First-principles data

an O vacancy with added S near the interface of amorphous Al2O3 on amorphous InGaZnO4, 6.4 Å into the amorphous InGaZnO4 from interface 1 by HSE06 hybrid DFT (remark: one site in one model; not checked against measurements) -> energy gain on capture of a free S atom (positive if bound) without change of the charge state 0 3.20 eV
beta′-NbRu, cell and coordinates from the r²SCAN meta-GGA by r²SCAN with spin–orbit coupling + Boltzmann transport with a constant mean free path (remark: not checked against measurements; the lattice has imaginary phonons at 295 K in one or more functionals) -> three-axis average of the transverse orbital MR at a field-mean free path product of 100 T nm 0.40 %, three-axis average of the transverse orbital MR at a field-mean free path product of 1000 T nm 19 %, ordinary (orbital) longitudinal magnetoresistance averaged over three axes at a field–mean-free-path product of 100 T nm 0.19 %, ordinary (orbital) longitudinal magnetoresistance averaged over three axes at a field–mean-free-path product of 1000 T nm 7.3 %
interstitial fluorine in amorphous In2O3, fluoride site at q = -1, F–In bond lengths 2.21 and 2.34 Å, Fermi level at the CBM, referenced to ½F2 by HSE06 hybrid DFT (remark: a learned potential made the glass; not checked against measurements; one site in one model) -> energy required to form the defect in charge state -1 -2.60 eV
single tantalum adatom at an A-type step, with its square microfacet, on Co(0001) by transition-state theory on r²SCAN+rVV10 with RPBE's prefactor (remark: this method missed its lab check on barriers) -> hop frequency per pathway on the terrace at 25 °C 1.1e+08 s⁻¹, hop frequency per pathway on the terrace at 100 °C 8.1e+08 s⁻¹, hop frequency per pathway on the terrace at 250 °C 7.6e+09 s⁻¹, hop frequency per pathway on the terrace at 400 °C 2.6e+10 s⁻¹
gaseous Sb(vinyl)⁺, cation of: vinylantimony by ωB97M-V//ωB97X-D3(BJ) -> 2S+1 (ground state) 2
antiparallel bilayer PtSe2 sliding from AbC AcB to AbC BaC stacking, at 4 GPa vertical pressure, sites listed from the bottom up, capitals for anions by rev-vdW-DF2 (remark: not checked against measurements; sensitive to the choice of valence shells) -> interlayer sliding barrier 67.78 meV per unit cell, sliding energy barrier per unit area 5.678 meV Å⁻², ideal interlayer shear strength 1317 MPa
a-SiO2 with a surface OH coverage of 4.1 per nm², reaction O-[C3H9Si]* + Ru(EtCp)2 → O-Ru(EtCp)* + [C3H9Si]EtCp (Ru(EtCp)2 = bis(ethylcyclopentadienyl)ruthenium) at a full inhibitor layer of (diethylamino)trimethylsilane (bound by SiMe3(NEt2) + H* → SiC3H9* + C4H11N; 2.8 per nm²), 1.45 nm² of surface per supercell by rev-vdW-DF2//r²SCAN+rVV10 (remark: not checked against measurements; a structure isn't fully relaxed; from a constrained structure, not a true saddle; one patch of a glass that a learned potential made; the slab has a lower form) -> saddle-point energy relative to the isolated reactants 2.26 eV, barrier height measured from the adsorbed state 2.79 eV
Sb in place of one Sc atom 2.6 Å below the Al/Sc-terminated Al3Sc(111) surface, Sb relaxes off the site by r²SCAN+rVV10 on rescaled rev-vdW-DF2 geometries (remark: the same calculation in rev-vdW-DF2 missed its lab check on pure metals) -> E_subst for Sb replacing Sc, with μ(Sb) = E(SbH3, gas) − (3/2)E(H2, gas) and μ(Sc) = E(solid Sc) per atom 1.66 eV, impurity segregation energy, E(this site) − E(same site type 4.9 Å deep) -1.10 eV
the reaction Si2H6* → 2 SiH3* on Mo(110) precovered with 5.3 Cl per nm², 1.12 nm² cell by RPBE//rev-vdW-DF2 (remark: the layer rearranges into a higher form than its reference, and a lower one may exist) -> reverse activation energy relative to the separately adsorbed products 1.18 eV, apparent activation barrier, referenced to the gas-phase reactant -0.80 eV
CuAl2 (space group I4/mcm), randomly placed interstitial N atoms, 2.9 per 100 lattice sites by DFT (PBEsol) -> typical N–N nearest-neighbor distance 5.13 Å, typical interatomic distance from nitrogen to the closest copper atom 3.09 Å, typical interatomic distance from nitrogen to the closest aluminum atom 1.89 Å, typical Cu–Cu nearest-neighbor distance 2.39 Å, typical interatomic distance from copper to the closest aluminum atom 2.53 Å, typical Al–Al nearest-neighbor distance 2.71 Å
gas-phase dissociation InMe(NEtMe)⁺ → InMe + NEtMe⁺ (rearranged) by ωB97M-V//ωB97X-D3(BJ) (remark: not checked against measurements) -> ΔE of dissociation at 0 K 0.34 eV
indium gallium zinc oxide (space group #10), (W_In + F_i) complex, ordered cation arrangement, most stable geometry at each charge q by HSE06 hybrid DFT (remark: the supercell may bias an open shell's anisotropy; not checked against measurements) -> formation enthalpy change ΔHf of the defect (q = +1, EF = E_VBM) at -1.5% hydrostatic volumetric strain 130 meV, formation enthalpy change ΔHf of the defect (q = +1, EF = E_VBM) at +1.5% hydrostatic volumetric strain -131 meV, E_form(ε_biax = -2%) − E_form(ε_biax = 0), (001) plane, q = +1, EF = EV -25 meV, E_form(ε_biax = +2%) − E_form(ε_biax = 0), (001) plane, q = +1, EF = EV 76 meV, change in defect formation energy at -1% strain under uniaxial stress along [100], charge state +1, Fermi level at the VBM 8 meV, change in defect formation energy at +1% strain under uniaxial stress along [100], charge state +1, Fermi level at the VBM -7 meV
H loss from SiHCl* to give SiCl* and H* on Si-terminated C49-TiSi2(021) (a axis shortest, b axis longest) by rev-vdW-DF2 -> r(Si···H) of the scissile bond in the transition structure 2.17 Å, ν‡ (magnitude of the imaginary frequency, fixed slab) 655 cm⁻¹, q_ads(TS), net Bader charge -0.54 e, change in forward activation energy on including zero-point energy -0.08 eV
gaseous Ga(acac)2, name: bis(acetylacetonato)gallium by binary-encounter-Bethe (BEB) theory on Hartree-Fock orbitals with an ωB97M-V threshold (remark: not checked against measurements) -> total EI cross section (50 eV) 27.4 Å², total EI cross section (70 eV) 29.9 Å², total EI cross section (100 eV) 29.9 Å², total EI cross section (200 eV) 24.7 Å², total EI cross section (500 eV) 15.1 Å², total EI cross section (1000 eV) 9.34 Å²
amorphous form of Ga2O3, Ga atom (bonded to 5 O at 1.88 to 2.09 Å), non-defective cell, melt-quench realization 3 by r²SCAN with semicore states (remark: such values missed their lab check; a learned potential made the glass; the sign means little, as η is near 1) -> gallium-71 quadrupolar coupling C_Q -17.9 MHz
single Zn atom on freestanding GaS monolayer with one S vacancy in the top S layer by RPBE on r²SCAN+rVV10 geometries (remark: the same calculation in r2SCAN+rVV10 missed its lab check; may not be converged; a lower state that displaces an atom of the sheet isn't counted) -> Eb at the lowest-energy site, relative to the free atom (positive = bound) -0.60 eV, lowest-energy-site energy with respect to an adatom on the pristine monolayer 0.51 eV